DFT results

## monoclinic Pb₃O(OH)₂I₂ [C2/m, #12]
DFT-r2SCAN results
E_form: -1.08 eV atom⁻¹

## tetragonal Hf₄NiIr₃ [I4/mmm, #139]
DFT-r2SCAN results
E_form: -0.84 eV atom⁻¹

## tetragonal Pd₄Cu₃Ag [P4/mmm, #123]
DFT-r2SCAN results
E_form: -0.07 eV atom⁻¹

## monoclinic Ba₄SiTeI₂ [P2/m, #10]
r²SCAN+rVV10 results
E_form: -1.52 eV atom⁻¹

## Ni4S [P-421c]
DFT-r2SCAN results
E_form: -0.11 eV atom⁻¹

## rhombohedral Li₈LuO₆ [R3̄, #148]
DFT-r2SCAN results
E_form: -2.18 eV atom⁻¹

## Mg3PtIn [C2/m]
DFT-r2SCAN results
E_form: -0.46 eV atom⁻¹

## monoclinic GdBiBr₆ [C2, #5]
r²SCAN+rVV10 results
E_form: -1.45 eV atom⁻¹

## monoclinic Ba₂LaF₇ [P2₁/c, #14]
DFT-r2SCAN results
E_form: -4.30 eV atom⁻¹

## trigonal CsYGeI₆ [P312, #149]
r²SCAN+rVV10 results
E_form: -1.19 eV atom⁻¹

## orthorhombic LiBaScTe₃ [Cmcm, #63]
r²SCAN+rVV10 results
E_form: -1.62 eV atom⁻¹

## orthorhombic ScCoSi₂ [Cmcm, #63]
DFT-r2SCAN results
E_form: -0.69 eV atom⁻¹

## monoclinic TiV₂S₄ [C2/m, #12]
DFT-r2SCAN results
E_form: -1.40 eV atom⁻¹

## monoclinic Na₂MgZrTe₄ [P2/m, #10]
r²SCAN+rVV10 results
E_form: -1.09 eV atom⁻¹

## orthorhombic CuMg₁₄CoO₁₆ [Pmmm, #47]
r²SCAN+U results
E_form: -2.78 eV atom⁻¹

## Tl2PbPuBr8 [P2/m]
r²SCAN+rVV10 results
E_form: -1.19 eV atom⁻¹

## cubic Ca₃Ag₈ [Im3̄m, #229]
DFT-r2SCAN results
E_form: -0.21 eV atom⁻¹

## triclinic C₁₈H₁₀Cl₂N₄O₄ [P1̄, #2]
r²SCAN+rVV10 results
E_form: -0.12 eV atom⁻¹

## triclinic InAl₂B₂₈ [P1, #1]
DFT-r2SCAN results
E_form: -0.02 eV atom⁻¹

## monoclinic Ba₄Pt₂Ga₃ [C2/m, #12]
DFT-r2SCAN results
E_form: -0.64 eV atom⁻¹

## tetragonal TaPt₂Zn [P4/mmm, #123]
DFT-r2SCAN results
E_form: -0.70 eV atom⁻¹

## rhombohedral PaHSBr [R3m, #160]
r²SCAN+rVV10 results
E_form: -1.42 eV atom⁻¹

## hexagonal La₅Sn₃Cl [P6₃/mcm, #193]
DFT-r2SCAN results
E_form: -1.23 eV atom⁻¹

## rhombohedral SrPd₂In [R3̄m, #166]
DFT-r2SCAN results
E_form: -0.69 eV atom⁻¹

## monoclinic Sc₂PdPtSb₂ [Pm, #6]
DFT-r2SCAN results
E_form: -1.22 eV atom⁻¹

## monoclinic Ce(SO₄)(OH) [P2₁/c, #14]
r²SCAN+U results
E_form: -2.38 eV atom⁻¹

## Ti2CoNiPt2Zn2 [P-4m2]
DFT-r2SCAN results
E_form: -0.64 eV atom⁻¹

## hexagonal Na₃Ba₂B₆O₁₂F [P6₃/m, #176]
DFT-r2SCAN results
E_form: -2.76 eV atom⁻¹

## trigonal Ac₃Al₂CrO₉ [P3̄m1, #164]
r²SCAN+U results
E_form: -3.52 eV atom⁻¹

## monoclinic KAgMgS₂ [P2/c, #13]
r²SCAN+rVV10 results
E_form: -1.13 eV atom⁻¹

## orthorhombic PbZnO₂ [Pmn2₁, #31]
r²SCAN+rVV10 results
E_form: -1.41 eV atom⁻¹

## monoclinic Mg₄SnS₆ [Cc, #9]
DFT-r2SCAN results
E_form: -1.25 eV atom⁻¹